methylated amorphous SiO2 with 2.8 × 10¹⁴ Si-CH3/cm² and 1.4 × 10¹⁴ OH/cm² (SiOCH model), reaction OH* + nPrCOOH → C4H7O2* + H2O (nPrCOOH = butanoic acid), 1.45 nm² cell / HSE06-D3(BJ)//r2SCAN+rVV10 (remark: r2SCAN+rVV10 missed its lab check on barriers; one patch of a glass that a learned potential made; the slab may have a lower form) / activation barrier (from the adsorbed state) 0.87 eV / transition-state energy (relative to the separated reactants) -0.13 eV